clean (110) face of TiO2 in the rutile structure, surface Ti atom (bonded to 5 O, and to O of the adsorbate; 1.3 Å below the adsorbate-free surface's top heavy atom; one of 2 alike) beside reacted HCOOH (split into CHO2 (on Ti) and H (on O)), adsorbate coverage of 0.87 per nm²
functional: PBEsol ΔSCF on r2SCAN+rVV10 geometries
remark: its calibration, in a metal, may not carry over; other products may be lower; less sure, as electrons probably drifted into a level that the hole pulls down; less sure for a transition metal in a compound
Ti 2p3/2 binding energy (referenced to the vacuum level of the adsorbate-free surface, calibrated to one measured line): 463.49 eV

clean C54-TiSi2(001) slab, surface Ti atom (bonded to 7 Si, and to O of the adsorbate; level with the adsorbate-free surface's top heavy atom; one of 2 alike) beside intact adsorbed Mo(CO)6, adsorbate coverage of 0.64 per nm²
functional: RPBE ΔSCF on r2SCAN+rVV10 geometries
remark: its lab check passed, but had no case like this; the thin slab distorts; the surface is metastable, as it has a lower form; its calibration, in a metal, may not carry over; at best metastable, as a reacted form is lower
Ti 2p3/2 binding energy (referenced to the Fermi level, calibrated to one measured line): 454.01 eV